| Formula | Space group | Functional | Result |
|---|---|---|---|
| Mg₅FeRh₆ | P4/mmm, no. 123 | r²SCAN | intermediate principal plasma energy normalized to the largest 1; solar absorption efficiency of a flat surface 35 %; light transmittance τv of a layer of thickness 200 nm under daylight illumination 0.00 %; plasmonic quality factor −ε1/ε2 at 555 nm 0.23; 555 nm reflectivity 54 %; difference in reflectivity between polarization directions at a wavelength of 555 nm 6 points |
| rock-salt ZrC | - | r²SCAN | intermediate principal plasma energy normalized to the largest 1; solar absorption efficiency of a flat surface 52 %; light transmittance τv of a layer of thickness 10 nm under daylight illumination 32 %; plasmonic quality factor −ε1/ε2 at 633 nm 0.00; 633 nm reflectivity 46 %; difference in reflectivity between polarization directions at a wavelength of 633 nm 0 points |